Relaxed structures from a DFT study of one Ti atom on free-standing monolayer 1H-MoSe2 with a vacancy of one Mo and all its six Se neighbours

They can include metastable forms and reference structures, such as a clean host or a free molecule. Learned potentials proposed many of the starting structures, and made any amorphous part.

A slab (Mo26Se48), relaxed in r2SCAN+rVV10:
74
Lattice="14.8664 8.5831 0 -14.8664 8.5831 0 0 0 17" pbc="T T F"
Se 1.554 4.796 6.797
Se 4.958 4.782 6.813
Se -1.593 4.886 6.758
Se -9.995 7.597 6.788
Se 10.067 7.626 6.81
Se -8.272 10.507 6.821
Se 3.321 13.388 6.838
Se -3.221 13.48 6.825
Se -2.929 1.75 6.898
Se -4.87 4.734 6.868
Se -8.208 4.764 6.869
Se 8.291 4.787 6.851
Se -6.608 7.651 6.865
Se -3.28 7.7 6.857
Se 3.332 7.651 6.86
Se 6.693 7.657 6.854
Se 0.02 7.756 6.851
Se 5.022 10.511 6.87
Se 8.411 10.496 6.861
Se -4.908 10.556 6.855
Se -1.597 10.615 6.867
Se 1.682 10.579 6.877
Se 0.021 13.627 6.939
Se 2.952 1.796 7.401
Mo 4.952 2.881 8.415
Mo -4.775 2.811 8.504
Mo -1.365 3.137 8.457
Mo 1.057 3.102 8.472
Mo -9.892 5.718 8.53
Mo -6.553 5.721 8.511
Mo 3.307 5.698 8.479
Mo 6.627 5.734 8.496
Mo -3.249 5.772 8.5
Mo -0.002 5.851 8.51
Mo -11.648 8.13 8.494
Mo 11.739 8.273 8.496
Mo -8.331 8.603 8.484
Mo -4.941 8.64 8.506
Mo 1.686 8.649 8.517
Mo 5.016 8.592 8.508
Mo 8.39 8.591 8.503
Mo -1.63 8.687 8.517
Mo 6.71 11.438 8.518
Mo -6.599 11.459 8.498
Mo -3.253 11.549 8.515
Mo 3.359 11.489 8.53
Mo 0.044 11.56 8.53
Mo -4.9 14.334 8.504
Mo -1.811 14.581 8.522
Mo 1.873 14.423 8.555
Se 0.706 16.638 8.63
Se -2.871 1.742 10.076
Se -4.86 4.734 10.145
Se 4.937 4.723 10.118
Se 8.28 4.785 10.146
Se 3.341 7.618 10.143
Se 6.694 7.643 10.15
Se -6.624 7.668 10.135
Se -8.329 10.515 10.116
Se -0.002 13.6 10.136
Se 1.59 4.736 10.184
Se -8.193 4.766 10.173
Se -1.588 4.844 10.211
Se 10.074 7.632 10.187
Se -10.008 7.66 10.216
Se -3.287 7.689 10.161
Se 0.02 7.743 10.18
Se 5.033 10.494 10.169
Se 8.424 10.487 10.158
Se -4.926 10.555 10.158
Se -1.608 10.606 10.175
Se 1.682 10.564 10.177
Se 3.336 13.38 10.242
Se -3.239 13.483 10.205
